DFT results

At the HSE level, I substituting for Se in Se [Pm-3m] (1 in 32) (remark: doubtful) shows an energy of substitution of 0.71 eV.

At the r2SCAN+D3(BJ)-ATM level, Hf substituting for Nb (site 2 of 2) in BiNbO4 [P-1] (1 in 4) shows an energy of substitution of -0.12 eV.

According to HSE, a Hf_Ti center in B11 TiAg (on 1 of 16 sublattice sites) has an energy of substitution of 0.10 eV.

According to r²SCAN, a C_N center in Ti5Ge3N [#193] (on 1 of 4 sublattice sites) has an energy of substitution of 1.80 eV.

According to HSE, an Al_Ga center (5-fold site) in Y3Au7Ga4 [#2] (on 1 of 8 sublattice sites) has an energy of substitution of -0.22 eV.

According to PET-OMat-S (machine-learned potential), an Y_U center in UCu2Ge2 [#139] (on 1 of 5 sublattice sites) has an energy of substitution of -1.57 eV.

According to MACE-MPA-0 (machine-learned potential), Co substituting for Si in Ti5Si3 [P63/mcm] (1 in 12) has an energy of substitution of 1.65 eV.

According to DFT-LDA, a Ge_Si center in strontium metasilicate [#33] (on 1 of 8 sublattice sites) (remark: doubtful: it includes the strain energy of another functional's geometry) has an energy of substitution of 3.97 eV.

At the GGA-PBEsol level, Ag substituting for Ru in Mn4RuCo3 [Pmmm] (1 in 4) shows an energy of substitution of 1.61 eV.

At the SCAN+rVV10 level, an Ag_Ti center in Ti2InN [#194] (on 1 of 16 sublattice sites) (remark: doubtful: it includes the strain energy of another functional's geometry) shows an energy of substitution of 3.14 eV.

According to GGA-PBEsol, Ni substituting for C (2-fold site) in Mg2C3 [Pnnm] (1 in 24) has an energy of substitution of 3.38 eV.

At the GGA-PBEsol level, In substituting for Zn in Ti2ZnSb3 [P-4m2] (1 in 4) shows an energy of substitution of 0.44 eV.